First-principles data

When hcp Ru(10-10) with one adsorbed Ru atom per cell (cut with its top layer 0.78 Å above the next, 92 Å² surface cell) is calculated with r²SCAN (remark: not checked against measurements), the fraction of reflected electrons with conserved in-plane wavevector is 0.69 and the share of reflected electrons that change band is 0.55.